DFT results

GaN (gallium nitride), (10-10) face, 11.2 Å film; DFT-PBE; surface energy σ 1.56 J m⁻²
ordered ZnSe0.2Te0.8 (R3m, No. 160), (11-20) face, 4.2 Å film; DFT-r2SCAN; surface energy σ 0.25 J m⁻²